HSE06@PBE predicts that ordered GeS0.125Se0.875 (Cm, No. 8) ((001) in-plane biaxial strain of +2.4%) has a calculated electronic band gap of 1.51 eV.